Computed values

compound & symmetry & system & functional & remark & E_form [eV] \\
\hline
MgRh2Al & P4/mmm & neutral antisite Al on the Mg sublattice, 32-atom cell, μi = μi(pure element) & r²SCAN & - & -1.49 \\
CdSnGeO5 & C2/c & neutral O vacancy (site 1 of 3), 32-atom cell, from the pure elements & PBEsol+D3(BJ) & doubtful: it includes the strain energy of another functional's geometry & 3.43 \\
NiGeP3 & Cc & neutral interstitial B, 30-atom cell, μi = μi(pure element) & LDA & doubtful: it includes the strain energy of another functional's geometry & 2.03 \\
Pb5SnTe6 & P2/m & neutral Te-on-Pb antisite (site 2 of 3), 24-atom cell, from the pure elements & PET-OMAD-S (machine-learned potential) & - & 1.58 \\
Sb4STe5 & - & neutral Sb vacancy (next to 2 S and 4 Te) in a sheet, 40-atom cell, from the pure elements & LDA & doubtful: it includes the strain energy of another functional's geometry & 1.61 \\
GeSiO4 & P21/c & neutral O vacancy (next to 1 Ge and 2 Si), 36-atom cell, from the pure elements & r²SCAN & - & 5.75 \\
V4W3Cr & P4/mmm & neutral vanadium vacancy (14-fold site), 32-atom cell, μi = μi(pure element) & LDA & doubtful: it includes the strain energy of another functional's geometry & 4.31 \\
CaGa2O4 (calcium gallate) & Fd-3m & neutral interstitial H, 28-atom cell, μi = μi(pure element) & r²SCAN & doubtful: the cells may differ in a second way, such as a distortion that only some of them made, so their differences needn't come from the stated change & 1.95 \\